Simulation summary

Formula  Case  Theory  Remark  Initial-state O 1s binding-energy shift (relative to its element's mean in the defect-free film) [eV]  Initial-state O 1s binding-energy shift (relative to the same atom without the defect) [eV]
amorphous In-Zn oxide (In:Zn = 5:1)  O atom (bonded to 2 In and 1 Zn; 3.03 Å from the defect) at an O vacancy holding one H (charge +1; as H on metal; the missing O was bonded to 4 In and 1 Zn; nearest metals Zn at 1.9 Å, In at 2.4 Å, In at 2.6 Å, In at 2.8 Å and In at 2.8 Å)  r2SCAN  not checked against measurements; a learned potential made the glass; without the cell's charged background, about 0.2 eV higher per unit of positive charge; with the core hole its sign may differ  0.12  0.20